Computed values

KTi20O8N16 (P-3m1) was studied in r²SCAN, where its mean surface energy of the equilibrium shape equals 0.53 J/m², its share of the equilibrium shape on its main form of face equals 69 %, its flatness of the equilibrium shape equals 5.02, its elongation of the equilibrium shape equals 1, its sphericity of the equilibrium shape equals 0.60 and its formation energy of a 5 nm particle equals -2.200 eV per atom.
Ac₄Be₃O₉ (P2₁, monoclinic) was studied in r²SCAN, where its magnetic moment equals 0.00 μB/atom.
Ti₂Ni₄Pd₅Al (P4/mmm, tetragonal) was studied in DFT-LDA, where its magnetic moment equals 0.00 μB/atom.
LaPd₄B (Pnma, orthorhombic) was studied in r²SCAN, where its volume equals 16.6 Å³/atom.
Zr3Ta6PbSnC7 (P3m1) was studied in r²SCAN, where its density equals 11.57 g/cm³, its energy above competing phases equals 55 meV/atom, its cohesive energy equals 7.60 eV/atom and its states at Fermi level equals 0.23 per eV per atom.
LuRh2B2 (I4/mmm) was studied in r²SCAN, where its formation energy equals -0.74 eV/atom.
CsAlW₂O₈ (P-3m1, trigonal) was studied in DD-r2SCANH with spin-orbit coupling, where its excess of the least direct gap over the band gap by DD-r2SCANH equals 0.00 eV.
Within r²SCAN, a (110)-oriented MgGaAlO₄ surface (Imma, orthorhombic) is found to have a surface energy of 1.71 J/m2.